DFT results

Q: What does r2SCAN+rVV10 give for BeCl6LiTl in P1, #1?
A: The static permittivity is 9.1.

Q: What does r2SCAN+rVV10 give for Pd2Se3Tl in R-3m, #166?
A: The static permittivity is 22.0.

Task: estimate the r2SCAN meta-GGA result for SrZnO2 in Pnma.
Answer: static permittivity 13.1

Q: What does r2SCAN meta-GGA give for ilmenite-type cadmium metagermanate?
A: The static permittivity is 12.5.

Task: estimate the r2SCAN meta-GGA result for CaNiO3 in R-3, #148.
Answer: static permittivity 12.5

Q: What does r2SCAN meta-GGA give for BiO8SmV2 in I4132, #214?
A: The static permittivity is 48.1.

Task: estimate the r2SCAN+rVV10 result for Be2F6KNa in P-1, #2.
Answer: static permittivity 4.0

Q: What does r2SCAN meta-GGA give for CaLa4O15Ti4 in P-3c1, #165?
A: The static permittivity is 79.8.
Experiment gives it a static permittivity of 41 (ceramic, microwave frequency).